Computed values

2% biaxially compression-strained free-standing 2H-WS2 monolayer carrying a single Ti adatom / HSE (remark: the same atoms are lower as another defect; not checked against measurements) / binding energy of the free neutral atom to the sheet (positive if bound) 1.19 eV
tetragonal (P4mm) PbZr0.5Ti0.5O3(001) sandwiched between short-circuited Ni(001) electrodes, 16 cation planes thick, ending in (Zr,Ti)O2 below and PbO above, ordered alloy, fcc Ni strained to fit the film, single domain, polarized toward the top interface, at the interface that the polarization points away from / r2SCAN+rVV10 (remark: not checked against measurements) / areal density of contacts from the film's O to the electrode's Ni 12.6 per nm² / shortest length of contacts from the film's O to the electrode's Ni 1.90 Å / mean length of contacts from the film's O to the electrode's Ni 1.90 Å / areal density of contacts from the film's Zr to the electrode's Ni 15.7 per nm² / shortest length of contacts from the film's Zr to the electrode's Ni 2.64 Å / mean length of contacts from the film's Zr to the electrode's Ni 3.09 Å
non-crystalline In-Zn oxide of metal composition In:Zn = 1:2, O atom (bonded to 2 In and 2 Zn; 3.83 Å from the defect) at interstitial H (charge -1; as a hydroxyl; nearest metals Zn at 2.7 Å, In at 2.7 Å, Zn at 2.8 Å, Zn at 3.1 Å and Zn at 3.1 Å) / r²SCAN (remark: not checked against measurements; a learned potential made the glass; it may ionize in a larger cell; metals trap two of the electrons, and in HSE06 such forms are almost never as stable as charge +1; includes a lasting rearrangement of the glass; without the cell's charged background, about 0.2 eV higher per unit of positive charge; with the core hole its sign may differ) / initial-state O 1s binding-energy shift (relative to its element's mean in the defect-free film) -0.40 eV / initial-state O 1s binding-energy shift (relative to the same atom without the defect) -0.45 eV
a-SiO2 with free OH (reconstructed) + 5.5 HF nm⁻², recoil ejection of SiF2(OH) from the surface, recoil group: whole SiF2(OH), direction: outward normal, surface attachment: 1 Si-O bond, depth of group's Si below highest atom: 1.40 Å, cell: 1.45 nm², temperature: 0 K / r2SCAN molecular dynamics (remark: not checked against measurements; a learned potential made the glass) / outward kinetic energy left to the SiF2(OH) once it has escaped (estimated after a recoil of 14.24 eV) 0.57 eV / outward kinetic energy left to the SiF2(OH) once it has escaped (estimated after a recoil of 14.46 eV) 0.88 eV
chlorinated (0001) surface of α-Al2O3 carrying 5.1 terminal (singly bonded) Cl and 5.1 bridging OH per nm², N atom (in C4H13N2Si; bonded to 2 C and Si) of the adsorbed product of the step O-H* + SiH(NMe2)3 → O-SiH(NMe2)2* + HNMe2, adsorbed at a surface density of 0.73 × 10¹⁴ per cm² / PBEsol ΔSCF on r2SCAN+rVV10 geometries (remark: its lab check passed, but had no case like this; the product may have lower forms) / core-level N 1s binding energy (from the vacuum level of the adsorbate-free surface, calibrated to one measured line) 405.39 eV
Ni2Al3 in P-3m1, B trapped at a vacancy of Ni, B with 8 Al and 3 Ni neighbors, incl. vacancy formation, μ_B from α-rhombohedral B, μ_Ni from pure Ni / r2SCAN+rVV10 on rescaled r2SCAN geometries (remark: not checked against measurements) / solution energy (without zero-point energy) 2.48 eV
short-circuited Pt/o-Hf0.5Zr0.5O2/Pt heterostructure (polar Pca2_1 phase, all layers (111)-oriented), 6 cation planes thick, ordered alloy, fcc Pt strained to fit the film, abrupt single-domain model, polarization counted from cubic fluorite, with 1/2 H added for each outermost cation at its top interface, polarized toward the top interface / r2SCAN+rVV10 (remark: not checked against measurements; an electrode reconstructed; an electrode reconstructed in the reference capacitor) / shift of the top interface's electron barrier from the stoichiometric interface's -0.25 eV
wurtzite Al0.67Sc0.33N with Ca on 4.17% of the cation sites and Hf on 4.17% of the cation sites, stress-free, one quasi-random Al28Sc16Hf2Ca2N48 cell / HSE (remark: not checked against measurements) / lattice constant a 3.316 Å / lattice constant c 5.019 Å
HfSiO4 in I41/amd, P on Si's site next to Ti on Hf's site, charge -2, C1 symmetry, atom: the defect's P, with 3 O and 1 Si as neighbours / r²SCAN / single-atom (Einstein) wavenumber (stiffest axis, with all other atoms held) 685 cm-1 / single-atom (Einstein) wavenumber (middle axis, with all other atoms held) 652 cm-1 / single-atom (Einstein) wavenumber (softest axis, with all other atoms held) 572 cm-1
Ni3Si in Pm-3m, Ti migration by the interstitial mechanism / PBEsol on r2SCAN geometries (remark: not checked against measurements) / migration barrier (in all three dimensions) 1.46 eV / solution energy at the highest saddle (against bulk Ti) 4.63 eV / energy of the true interstitial above the lowest form, where it takes a host atom's site 1.35 eV / migration barrier as a true interstitial, never resting on a host atom's site 1.53 eV
solid Ga2(C4H11OSi)2(CH2SiMe3)4 (C4H11OSi has SMILES C[Si](C)(C)C[O-], CH2SiMe3 has SMILES C[Si](C)(C)[CH2-]), molecular crystal, sp. gr. P-1, Z(primitive) = 2 / rev-vdW-DF2 (remark: this method missed its lab check on differences between like compounds; melting and decomposition are ignored; this method overstates metal-organics' vapor pressures, on average over tenfold; this functional's sublimation energies depend on the pseudopotentials) / log10 of the vapor pressure in Pa (25 °C) -8.2 / log10 of the vapor pressure in Pa (150 °C) 0.3 / log10 of the vapor pressure in Pa (200 °C) 2.5 / log10 of the vapor pressure in Pa (250 °C) 4.2 / sublimation temperature at a vapor pressure of 1 Torr 464 K
In-Ga-Zn oxide (amorphous, 2:1:1 metal atomic ratio), O atom (neighbours Zn at 2.05 Å (which has 4 O), In at 2.15 Å (6 O), In at 2.17 Å (6 O), In at 2.20 Å (3 O); 3.39 Å from the defect) at an O vacancy (charge 0; the missing O was bonded to 1 In and 2 Ga; nearest metals In at 1.5 Å, Ga at 1.7 Å, Ga at 2.8 Å, Zn at 3.2 Å and Zn at 3.3 Å), broadening of 1 eV, energy axis shifted so the ZnO peak matches experiment / LAK with a full core hole on r2SCAN geometries (remark: such values missed their lab check; a learned potential made the glass) / onset of the O K-edge absorption (where the cross-section reaches 0.25 Mb) 531.50 eV / centroid of the O K-edge absorption (over 528 to 548 eV) 538.22 eV / peak energy of the O K-edge absorption (1st of 4 peaks) 533.8 eV / peak energy of the O K-edge absorption (2nd of 4 peaks) 537.2 eV / peak energy of the O K-edge absorption (3rd of 4 peaks) 541.2 eV / peak energy of the O K-edge absorption (4th of 4 peaks) 546.4 eV
monoclinic HfO2 in P21/c, vanadium (V, which isn't a vacancy) on Hf's site, charge -1, spin 1, about C1 symmetry, nucleus: O with 3 Hf at 2.12 to 2.21 Å and 1 V at 2.18 Å, 2.18 Å from the atom with the most spin / r2SCAN on HSE06 geometries / quadrupole coupling eQVzz/h of ¹⁷O -0.97 MHz / net spin on the atom (in its Voronoi cell) 0.015 electrons
AlHF(ads) → AlH(ads) + F(ads) on the Pt(111) surface / RPBE//rev-vdW-DF2 (remark: the saddle has no imaginary mode on a rigid slab) / activation barrier from the adsorbed reactant 1.75 eV
elementary step Si3H8* → SiH3SiH2* + SiH3* on CoSi(100) (Co/Si termination) precovered with 1.9 Cp per nm², A = 1.56 nm² / harmonic transition-state theory on RPBE//rev-vdW-DF2 / log10 of the backward rate constant in s⁻¹ (300 °C, per site at unit coverages) 2.2 / log10 of the reaction probability per collision from the gas (300 °C, if the layer doesn't block it) 0.0
Zn_3 on monolayer h-BN, most stable cluster geometry obtained, surface reaction not included / GGA-PBEsol (remark: the same calculation in r2SCAN+rVV10 missed its lab check) / binding energy per atom against isolated adatoms (positive if bound) 0.19 eV / energy to detach one atom as an isolated adatom 0.46 eV / energy per atom relative to the bulk metal 1.34 eV / binding energy per atom against free atoms (positive if bound) 0.25 eV
the reaction Rh(EtCp)(cod)* → Rh(cyclo[C(CHCH3)CHCHCHCH])(cod)* + H* on Rh(211) precovered with 7.9 NH per nm², 1.78 nm² cell, cod: 1,5-cyclooctadiene / harmonic transition-state theory on r2SCAN+rVV10//rev-vdW-DF2 (remark: the same calculation in rev-vdW-DF2 missed its lab check on clean surfaces' barriers; any barrier to entering the layer is left out; the slab's lower magnetic state isn't used; may be too fast, as any rise to the separated fragments isn't counted) / log10 of the reaction probability per collision from the gas (300 °C, if the layer doesn't block it) -0.9
reaction in which HCl cleaves the Ge–N bond of GeF3-NH2, a model fragment of an oxidised germanium nitride surface, in an aqueous medium, microsolvated by 3 additional H2O, c(preassociated etchant) = 1 mol/L, associative path / PBE0-D3(BJ)/SMD//B3LYP-D4 (remark: this method missed its lab check; the change with temperature is unreliable) / log10 of the Eyring rate per bond in s⁻¹ (80 °C, 1 mol/L of preassociated etchant) 0.4
TaN (tantalum mononitride) in P-62m, vacancy-mediated Co diffusion, replacing tantalum, with a tantalum-site vacancy as its partner / r²SCAN / Bader charge of Co (in the lowest state) 0.60 e / magnetic moment of Co (in the lowest state) 1.90 μB / relaxation volume (in the lowest state) -5.8 Å³ / shortest Co-N distance (in the lowest state) 2.02 Å
non-crystalline Ga-Zn oxide of metal composition Ga:Zn = 2:1, O atom (neighbours Ga at 1.85 Å (which has 4 O), Ga at 1.86 Å (4 O), Ga at 1.98 Å (4 O)), defect-free, melt-quenched sample 7, broadened by 1 eV, energy scale aligned to the experimental peak of ZnO / LAK with a full core hole on r2SCAN geometries (remark: such values missed their lab check; a learned potential made the glass) / onset of the O K-edge absorption (where the cross-section reaches 0.25 Mb) 532.87 eV / centroid of the O K-edge absorption (over 528 to 548 eV) 538.70 eV / peak energy of the O K-edge absorption (1st of 3 peaks) 534.8 eV / peak energy of the O K-edge absorption (2nd of 3 peaks) 538.6 eV / peak energy of the O K-edge absorption (3rd of 3 peaks) 545.0 eV
polar o-Hf0.5Zr0.5O2 co-doped on the cation sublattice with Sr (3.12%) and W (3.12%), fully relaxed, single Hf15Zr15SrWO64 SQS / r2SCAN+rVV10 / density 8.204 g/cm³ / effective polar phonon frequency 299 cm-1
O interstitial near SiO2 on both polar faces of Al0.25Ga0.75N, 2.4 Å into the Al0.25Ga0.75N from interface 2, the N face, (000-1), of Al0.25Ga0.75N against SiO2, bonded to 2 Al + 2 Ga at charge +2, bonded to 2 Al + 1 Ga at charge -2 / HISS (remark: one site in one model; includes a wider rearrangement of the stack; the defect moves or rebonds away from this site; its depth differs with its charge; the same calculation in HSE06 missed its lab check) / effective correlation energy U (charge +1) -0.21 eV / effective correlation energy U (charge 0) 1.46 eV
non-crystalline Ga-Zn oxide of metal composition Ga:Zn = 1:1, Zn atom (bonded to 4 O; 3.30 Å from the defect) at an O vacancy with one H 3.9 Å away (charge -1; as H on metal; the missing O was bonded to 3 Ga; the metals nearest to the vacant site are Ga at 1.3 Å, Ga at 1.5 Å, Zn at 1.8 Å, Zn at 3.2 Å and Zn at 3.3 Å) / r²SCAN (remark: such values missed their lab check; a learned potential made the glass; metals trap two of the electrons) / quadrupole coupling C_Q of ⁶⁷Zn 16.1 MHz / field-gradient asymmetry η 0.64
Co(CH2CHCH2)(CO)3* → Co(CO)3* + CH2CHCH2* on I-precovered, Si-terminated CoSi2(111) (6.1 I/nm²), A = 1.49 nm² / harmonic transition-state theory on optB88-vdW//rev-vdW-DF2 (remark: the same calculation in rev-vdW-DF2 missed its lab check on clean surfaces' barriers; the barrier may be far too high, as the path may not begin at the reactant's lowest pose; the layer rearranges into a higher form than its reference, and a lower one may exist; the search may have missed a lower arrangement of the layer; a lower path may have been missed; may be too fast, as any rise to the separated fragments isn't counted) / log10 of the forward rate constant in s⁻¹ (200 °C) -10.2 / log10 of the forward rate constant in s⁻¹ (300 °C) -6.4 / log10 of the forward rate constant in s⁻¹ (400 °C) -3.8 / log10 of the reaction probability per collision from the gas (300 °C, if the layer doesn't block it) -18.8